Experimentally, Ga0.25Al0.75As (alloy, F-43m) has a smallest direct gap of 2.42 eV (300 K, Schottky barrier photoresponse). We ran HSE06+D3(BJ) on ordered Ga0.25Al0.75As (R3m, no. 160) and found that its calculated smallest direct gap is 2.107 eV.